Simulation summary

| Crystal | Symmetry | System | Functional | Remark | Result |
|---|---|---|---|---|---|
| Zr2VN2 | C2/m | (110) surface, 12.3 Å film | r2SCAN+SOC | - | electronic DOS in a window of about ±0.2 eV centered on the Fermi energy 0.524 states/eV per atom |
| CeRuSn | C2/m, #12 | - | GAM | - | electronic DOS in a window of about ±0.2 eV centered on the Fermi energy 2.509 states/eV per atom |
| Y3PtGa3Sn2 | P-62m | - | r2SCAN+SOC | - | electronic DOS in a window of about ±0.2 eV centered on the Fermi energy 0.425 states/eV per atom |
| Sc6Se5Zn(010) surface | C2/m, #12 | 5.7 Å thick | PBEsol | - | electronic DOS in a window of about ±0.2 eV centered on the Fermi energy 0.597 states/eV per atom |
| C4MoTaZr2 | R3m, #160 | - | r2SCAN+SOC | - | electronic DOS in a window of about ±0.2 eV centered on the Fermi energy 0.317 states/eV per atom |
| InRh2Sn | - | (100) film, slab thickness ca. 9 Å, Miller indices {110} in the underlying cubic lattice, Mg substitution at the outermost In positions | PBEsol | - | electronic DOS in a window of about ±0.2 eV centered on the Fermi energy 0.659 states/eV per atom |
| Ti(11-20) surface | R-3m, #166 | 7.2 Å thick | MS1 | - | electronic DOS in a window of about ±0.2 eV centered on the Fermi energy 1.161 states/eV per atom |
| rhombohedral Ni3Se2 | R32, #155 | - | r2SCAN | - | electronic DOS in a window of about ±0.2 eV centered on the Fermi energy 0.419 states/eV per atom |
| Al2O5V(001) surface | Cmcm, #63 | 14.3 Å thick | N12 | - | electronic DOS in a window of about ±0.2 eV centered on the Fermi energy 0.199 states/eV per atom; spin polarization ratio near the Fermi energy 100 %; largest atomic spin magnetic moment 1.037 Bohr magnetons |
| SnTa8(110) surface | I4/mmm, #139 | 20.8 Å thick | PBEsol | - | electronic DOS in a window of about ±0.2 eV centered on the Fermi energy 1.049 states/eV per atom |
| BaSi2Zn2(100) surface | I4/mmm, #139 | 6.7 Å thick | HSE06 | - | electronic DOS in a window of about ±0.2 eV centered on the Fermi energy 0.249 states/eV per atom |
| AgGd2Zn(110) surface | P4/mmm, #123 | 5.1 Å thick | HSE06 | - | electronic DOS in a window of about ±0.2 eV centered on the Fermi energy 0.686 states/eV per atom; spin polarization ratio near the Fermi energy 38.79 %; largest atomic spin magnetic moment 7.461 Bohr magnetons |
| CaGaGePd2(100) surface | P4/nmm, #129 | 6.2 Å thick | HSE06 | - | electronic DOS in a window of about ±0.2 eV centered on the Fermi energy 0.552 states/eV per atom |
| ordered Hf0.5Zr2.5In2(110) surface | P4/mmm, #123 | 8.8 Å thick | HSE06 | - | electronic DOS in a window of about ±0.2 eV centered on the Fermi energy 0.879 states/eV per atom |
| Co2Y3 | - | (0001) film, ≈12 Å thick, Y → Er substitution at the outermost Y sites | LDA | - | electronic DOS in a window of about ±0.2 eV centered on the Fermi energy 4.150 states/eV per atom; spin polarization ratio near the Fermi energy -85.70 %; largest atomic spin magnetic moment 2.393 Bohr magnetons |
| Cu3InSe4(100) surface | I-42m, #121 | 11.2 Å thick | PBEsol | - | electronic DOS in a window of about ±0.2 eV centered on the Fermi energy 0.563 states/eV per atom |
| S6Se4Sn3Ti2 | C2/m, #12 | sheet, thickness of 2 layers | rVV10 | - | electronic DOS in a window of about ±0.2 eV centered on the Fermi energy 0.182 states/eV per atom |
| TiRh2Al | I4/mmm | (100) surface, 8.2 Å film | r2SCAN+rVV10 | - | electronic DOS in a window of about ±0.2 eV centered on the Fermi energy 0.666 states/eV per atom |
| Ga4LaTi2(101) surface | I4/mmm, #139 | 12.7 Å thick | HISS | - | electronic DOS in a window of about ±0.2 eV centered on the Fermi energy 0.525 states/eV per atom |
| monoclinic 1T'-Te2W | - | sheet, 1-layer slab | optPBE-vdW | - | electronic DOS in a window of about ±0.2 eV centered on the Fermi energy 0.154 states/eV per atom |
| HgTl(110) surface | Pm-3m, #221 | 10.6 Å thick | HSE06 | doubtful | electronic DOS in a window of about ±0.2 eV centered on the Fermi energy 0.429 states/eV per atom |
| Fe3N2 | Pnma | (001) surface, 22.0 Å film | HSE06 | - | electronic DOS in a window of about ±0.2 eV centered on the Fermi energy 0.117 states/eV per atom; spin polarization ratio near the Fermi energy -54.21 %; largest atomic spin magnetic moment 3.615 Bohr magnetons |
| Co2MgNb | - | (110) film, ≈11 Å thick, Mg → Ga substitution at the outermost Mg sites | LDA | - | electronic DOS in a window of about ±0.2 eV centered on the Fermi energy 0.902 states/eV per atom; largest atomic spin magnetic moment 0.000 Bohr magnetons |
| Sc2SbS | Pnma | (001) surface, 13.1 Å film | EV93 | - | electronic DOS in a window of about ±0.2 eV centered on the Fermi energy 0.881 states/eV per atom |